First-principles data

the gas-phase abstraction Al(CH3CH(CH3)O)(CH3)2 + H → Al(CH3C(CH3)O)(CH3)2 + H2 | transition-state theory with Eckart tunneling on PW6B95-D3(BJ)//ωB97X-D3(BJ) | log10 of the bimolecular rate constant in cm³/(molecule·s) at 100 °C (high-pressure limit) -12.7 | log10 of the bimolecular rate constant in cm³/(molecule·s) at 200 °C (high-pressure limit) -12.4 | log10 of the bimolecular rate constant in cm³/(molecule·s) at 300 °C (high-pressure limit) -12.2 | log10 of the bimolecular rate constant in cm³/(molecule·s) at 400 °C (high-pressure limit) -12.0
the gas-phase protolysis TaF5 + HBr → TaBrF4 + HF | transition-state theory with Eckart tunneling on CCSD(T)//ωB97X-D3(BJ) (remark: the same calculation in ωB97M-V missed its lab check on rates; its basis overbinds saddles with such heavy atoms, so the barrier is probably too low) | log10 of the bimolecular rate constant in cm³/(molecule·s) at 100 °C (high-pressure limit) -16.5 | log10 of the bimolecular rate constant in cm³/(molecule·s) at 200 °C (high-pressure limit) -15.8 | log10 of the bimolecular rate constant in cm³/(molecule·s) at 300 °C (high-pressure limit) -15.3 | log10 of the bimolecular rate constant in cm³/(molecule·s) at 400 °C (high-pressure limit) -14.9
exchange reaction MoH(O)$_{2}$Br(g) + AlH$_{3}$(g) → MoH$_{2}$(O)$_{2}$(g) + AlH$_{2}$Br(g) | transition-state theory with Eckart tunneling on r2SCAN-D4//ωB97X-D3(BJ) (remark: not checked against measurements; in ωB97M-V at 300 °C it's limited by collisions, so only an upper bound; overstated, as the saddle lies below the reactants; the pair may be trapped as a complex) | log10 of the bimolecular rate constant in cm³/(molecule·s) at 100 °C (high-pressure limit) -9.5 | log10 of the bimolecular rate constant in cm³/(molecule·s) at 200 °C (high-pressure limit) -9.4 | log10 of the bimolecular rate constant in cm³/(molecule·s) at 300 °C (high-pressure limit) -9.4 | log10 of the bimolecular rate constant in cm³/(molecule·s) at 400 °C (high-pressure limit) -9.4
the gas-phase abstraction Cu(P(CH3)3)(acac) + Cl → Cu(P(CH2)(CH3)2)(acac) + HCl, acac: acetylacetonate | transition-state theory with Eckart tunneling on r2SCAN-D4//ωB97X-D3(BJ) (remark: not checked against measurements; overstated, as the saddle lies below the reactants; the pair may be trapped as a complex) | log10 of the bimolecular rate constant in cm³/(molecule·s) at 100 °C (high-pressure limit) -9.4 | log10 of the bimolecular rate constant in cm³/(molecule·s) at 200 °C (high-pressure limit) -9.3 | log10 of the bimolecular rate constant in cm³/(molecule·s) at 300 °C (high-pressure limit) -9.3 | log10 of the bimolecular rate constant in cm³/(molecule·s) at 400 °C (high-pressure limit) -9.3